First-principles data

formula, space group, functional, remark, ΔH_mix relative to Li₂MgBr₄ (Cmmm) and Li₂MgCl₄ (Cmmm) [meV per atom]
Li₂MgBr₂Cl₂, Cmmm, BLYP, doubtful: it includes the strain energy of another functional's geometry, 10.32